With r²SCAN molecular dynamics, we obtain for the recoil ejection of H2O from the surface of non-crystalline SiO2 with free OH, rearranged, then with added HCl at an areal density of 2.8 nm⁻² (0 K, 1.45 nm² cell, kick of H2O as one unit along the outward surface normal, not covalently bound, O 0.83 Å beneath the topmost atom) (remark: not checked against measurements; a learned potential made the glass) an estimated outward kinetic energy Ek retained by H2O after ejection by a recoil of 1.697 eV of 0.78 eV.

With DFT (r2SCAN), we obtain for an O atom (bonded to 4 In; 1.87 Å from the defect) at interstitial H (charge +1; as a hydroxyl; nearest metals In at 2.6 Å, Ga at 2.6 Å, Ga at 2.7 Å, In at 2.9 Å and In at 2.9 Å) in amorphous In-Ga-O with In:Ga = 3:1 (remark: not checked against measurements; a learned potential made the glass; without the cell's charged background, about 0.2 eV higher per unit of positive charge; with the core hole its sign may differ) an initial-state oxygen 1s core-electron binding energy minus its mean value in the film without defects of -0.07 eV and an initial-state chemical shift of the O 1s XPS binding energy from the same atom's defect-free value of 0.32 eV.